[PBE+D3(BJ)] Mo2S3Se (P21/m): enthalpy of formation = -0.9 eV atom⁻¹
[r2SCAN+rVV10] Al4CdZnSe8 (No. 5) (remark: doubtful: it includes the strain energy of another functional's geometry): enthalpy of formation = -1.0 eV atom⁻¹
[PBEsol] TiCo6Ge6 (P6/mmm): enthalpy of formation = -0.4 eV atom⁻¹
[PET-OMat-S (machine-learned potential)] GaCoW2 (No. 225): enthalpy of formation = 0.4 eV atom⁻¹
[PBE] MnEr4S7 (No. 8): enthalpy of formation = -2.1 eV atom⁻¹
[PBEsol] LuSi2TaO8 (No. 119) (remark: doubtful): enthalpy of formation = -3.0 eV atom⁻¹
[PBE+D2] SbBAs2 (No. 164) (remark: doubtful: it includes the strain energy of another functional's geometry): enthalpy of formation = 0.3 eV atom⁻¹
[LAK] WVO5 (No. 107) (remark: doubtful: it includes the strain energy of another functional's geometry): enthalpy of formation = -2.3 eV atom⁻¹
[LDA] PbSrPI (No. 25) (remark: doubtful: it includes the strain energy of another functional's geometry): enthalpy of formation = -0.7 eV atom⁻¹
[vdW-DF] Ti2WNbO8 (No. 6): enthalpy of formation = -2.8 eV atom⁻¹
[PBE] SnHfSr2O6 (No. 87): enthalpy of formation = -2.9 eV atom⁻¹
[MACE-MPA-0 (machine-learned potential)] GaLaCaO4 (No. 107): enthalpy of formation = -2.9 eV atom⁻¹